Simulation summary

When FeNiAs6 (Pn-3) is calculated with r2SCAN, the enthalpy of formation is -0.21 eV per atom.
When rhombohedral Cu6 Lu1 O22 Ta7 (R3̄) is calculated with r2SCAN+U, the enthalpy of formation is -2.58 eV per atom.
We ran r2SCAN on tetragonal Si2 W3 (I4/mmm) and found that its enthalpy of formation is -0.15 eV per atom.
When monoclinic O6 Pt2 V1 (C2/m) is calculated with r2SCAN+U, the enthalpy of formation is -1.30 eV per atom.
When Ba8HfTi7O24 (I4mm) is calculated with HSE06, the enthalpy of formation is -3.25 eV per atom.
When tetragonal In1 Ir1 Mg1 (P4₂/mmc) is calculated with r2SCAN, the enthalpy of formation is -0.41 eV per atom.
We ran r2SCAN on ZrTiO4 (I41/a) and found that its enthalpy of formation is -3.54 eV per atom. When ZrTiO4 (Pbcn) is measured, the formation enthalpy is -2024.1 kJ/mol (298 K).
We ran r2SCAN on monoclinic Co1 Ge2 Mn1 (P2₁) and found that its enthalpy of formation is -0.01 eV per atom.
When Mg3GeSb4(BF4)4F18 (P1) is calculated with r2SCAN+rVV10, the enthalpy of formation is -2.98 eV per atom.
When monoclinic Cs1 K1 S4 Sb2 (C2) is calculated with r2SCAN+rVV10, the enthalpy of formation is -0.84 eV per atom.
We ran vdW-DF-cx on triclinic Br2 Ge2 O1 Rb4 S7 Sb2 (P1) and found that its enthalpy of formation is -0.96 eV per atom.
When Mg3Al3N5 (R3m) is calculated with HSE06, the enthalpy of formation is -1.11 eV per atom.
When rhombohedral Mg1 Sb2 Te4 (R3̄m) is calculated with r2SCAN+D4, the enthalpy of formation is -0.37 eV per atom.
When hexagonal Cs4 Cu6 O5 (P6₃/m) is calculated with r2SCAN+U, the enthalpy of formation is -1.00 eV per atom.
When hexagonal Ba3 Hf1 S9 Sn2 (P6₃/mmc) is calculated with r2SCAN, the enthalpy of formation is -1.49 eV per atom.
When rhombohedral Ca1 Ge3 Se4 (R3) is calculated with HSE06, the enthalpy of formation is -0.69 eV per atom.
When triclinic Al1 Ba1 Ga3 N6 Th1 (P1) is calculated with r2SCAN, the enthalpy of formation is -0.98 eV per atom.
When HfTa2Nb5 (P4/mmm) is calculated with r2SCAN, the enthalpy of formation is 0.04 eV per atom.
We ran HSEsol on SrHg3Ti4O12 (R3) and found that its enthalpy of formation is -2.39 eV per atom.
We ran r2SCAN+U on trigonal Hg1 Mn2 O9 Sr4 (P321) and found that its enthalpy of formation is -2.45 eV per atom.
When monoclinic Bi2 In1 K3 S6 (C2/m) is calculated with r2SCAN+rVV10, the enthalpy of formation is -1.01 eV per atom.
When rhombohedral Ni2 O12 S3 (R3̄) is calculated with r2SCAN+U, the enthalpy of formation is -1.31 eV per atom.
We ran PBEsol on trigonal Al2 C1 Ga1 (P3m1) and found that its enthalpy of formation is -0.03 eV per atom.
We ran r2SCAN on W5Ir2B14 (Pmmn) and found that its enthalpy of formation is -0.30 eV per atom.
When orthorhombic Ga8 Ir4 Si1 (Cmce) is calculated with r2SCAN, the enthalpy of formation is -0.51 eV per atom.
We ran r2SCAN on orthorhombic Ge1 O5 Rb1 Sb1 (Pna2₁) and found that its enthalpy of formation is -1.83 eV per atom.
We ran r2SCAN on cubic O4 Pt3 Zn1 (P4̄3n) and found that its enthalpy of formation is -0.61 eV per atom.
When Be2AuAlO4 (P-3m1) is calculated with r2SCAN, the enthalpy of formation is -2.52 eV per atom.
We ran r2SCAN on cubic K1 Zn13 (Fm3̄c) and found that its enthalpy of formation is -0.10 eV per atom.
We ran r2SCAN+U on cubic Ni6 O8 V1 (Fm3̄m) and found that its enthalpy of formation is -1.44 eV per atom.
We ran r2SCAN on Mg2Hg (P6222) and found that its enthalpy of formation is -0.14 eV per atom. When Mg2Hg (phase not stated) is measured, the formation enthalpy is -79.9 kJ/mol (298 K, Knudsen effusion mass spectrometry).
When Ca5La3Cu8O16 (P4/mmm) is calculated with r2SCAN, the enthalpy of formation is -2.15 eV per atom.